First-principles data

r2SCAN+rVV10//rev-vdW-DF2 predicts that the dissociation of adsorbed CH3NC(CH3)N into adsorbed CH3CNCH3 and N on Ni/Si-terminated NiSi(010) (b < a < c setting) (remark: the same calculation in rev-vdW-DF2 missed its lab check) has a barrier height from the adsorbed reactant to the transition state of 1.01 eV.

ωB97M-V//ωB97X-D3(BJ) gives the gas-phase reaction GeCl4 + CH3CH2OH → GeCl3OCH2CH3 + HCl an enthalpy change of the reaction at 298 K of 13.5 kJ/mol, a Gibbs free energy of the products relative to the reactants at 100 °C and 1 bar of 17.0 kJ/mol, a Gibbs free energy of the products relative to the reactants at 200 °C and 1 bar of 18.6 kJ/mol, a Gibbs free energy of the products relative to the reactants at 300 °C and 1 bar of 20.3 kJ/mol and a Gibbs free energy of the products relative to the reactants at 400 °C and 1 bar of 22.0 kJ/mol.

harmonic transition-state theory on RPBE//rev-vdW-DF2 predicts that cyclo[CH(SiI)CHCHCHCH]* → cyclo[CH(Si)CHCHCHCH]* + I* on Co/Si-terminated CoSi2(110) has a base-10 logarithm of the forward reaction rate constant in s⁻¹ at 200 °C of 13.0, a base-10 logarithm of the forward reaction rate constant in s⁻¹ at 300 °C of 13.1, a base-10 logarithm of the forward reaction rate constant in s⁻¹ at 400 °C of 13.1 and a log10 of the reverse rate coefficient in s⁻¹ per surface site at 300 °C, for unit coverages of the reacting species of 5.1.

PBEsol predicts that the band of the bend of OH bonded to two Hf and Mo (the lower in wavenumber of 2 such; 2 modes per cell) at the reacting site after the step N-H* + MoO2Cl2 → N-MoO2Cl* + HCl on aminated monoclinic HfO2(001), with 3.8 bridging NH2 and 3.8 bridging OH per nm² (1.1 nm² cell) (remark: not checked against measurements; the product may have lower forms; less sure, as it couples to atoms that were held; rough, from few k-points) has an I_IR per cell (in-plane, x + y) of 150 km/mol.

r²SCAN predicts that an In atom (bonded to 6 O at 2.11 to 2.63 Å) in amorphous In-Zn-O with In:Zn = 5:1 (defect-free, quenched sample 5) (remark: such values missed their lab check, which had only other elements; a learned potential made the glass) has an indium-115 quadrupolar coupling C_Q of 104 MHz and a η (EFG) of 0.66.

harmonic transition-state theory on rev-vdW-DF2 gives the reaction N2H4* → NH2NH* + H* on Mo(110) precovered with 3.6 PF3 per nm² (1.12 nm² cell) (remark: this method missed its lab check on clean surfaces' barriers; the barrier may be too high, as the path starts above the reactants' lowest state; any barrier to entering the layer is left out) a log10(s_r) at 300 °C, with s_r the reactive sticking coefficient without blocking by the layer of 0.0.

LDA predicts that polar orthorhombic (Pca21) Hf0.5Zr0.5O2 ((101) film at 0% biaxial strain, one quasi-random Hf16Zr16O64 cell, uniform polarization reversal with oxygen crossing the cation planes, through Pbcm) (remark: the same calculation in r2SCAN+rVV10 missed its lab check; real films switch at far lower fields) has an intrinsic coercive field from the maximum slope of the switching path, forward of 16.8 MV/cm and a theoretical intrinsic coercivity from the steepest slope of the polarization-reversal path, backward of 16.8 MV/cm.

HISS predicts that a P-site vacancy with H added, near the interface of pseudomorphic In0.5Ga0.5As on InP(001) (2.3 Å into the InP from interface 1) (remark: one site in one model; a metastable level in HSE06; the same calculation in HSE06 missed its lab check) has an E(+2/+1) − E_V, with E_V of In0.5Ga0.5As of 0.68 eV and an E(+1/0) − E_V, with E_V of In0.5Ga0.5As of 0.27 eV.